DFT results

## VCu4ZnAl2 (space group P4/mmm)
r²SCAN results
quadrupole coupling size (Cu): 10.4 MHz
highest NQR line (Cu): 5.22 MHz
field gradient Vzz (Zn): 2.37 ×10²¹ V/m²
field gradient's asymmetry (Zn): 0.05
quadrupole coupling size (Zn): 7.00 MHz
highest NQR line (Zn): 2.10 MHz